Simulation summary

When RuF5 adsorbed on Ru/Si-terminated CsCl-type RuSi(110) precovered with 6.2 Cl per nm² (0.97 nm² cell) is calculated with rev-vdW-DF2 (remark: the search may have missed a lower arrangement of the layer; a rough estimate, and no saddle), the energy to press the molecule through the layer, relative to the gas is 0.16 eV.
We ran RPBE//rev-vdW-DF2 on TaBr5 on Al-terminated Al3Ta(110) with 3.6 preadsorbed CH3CH(CH2)CH3 per nm² (1.4 nm² surface supercell) (remark: a rough estimate, and no saddle; the path's top lies elsewhere) and found that its energy to press the molecule through the layer, relative to the gas is 3.96 eV.
We ran r2SCAN+rVV10//rev-vdW-DF2 on Ti(N(CH3)2)2Cl2 adsorbed on Al-terminated γ-TiAl(110) precovered with 3.7 CH3CH(CH2)CH3 per nm² (1.37 nm² surface supercell) (remark: may include a further rebuilding of the surface; the slab's lower magnetic state isn't used; a rough estimate, and no saddle; the path's top lies elsewhere) and found that its energy to press the molecule through the layer, relative to the gas is 1.45 eV.
When Al(CH3)3 adsorbed on Al/Rh-terminated RhAl(110) precovered with 3.0 PF3 per nm² (1.01 nm² cell) is calculated with optB88-vdW//rev-vdW-DF2 (remark: a rough estimate, and no saddle), the energy to press the molecule through the layer, relative to the gas is -0.02 eV.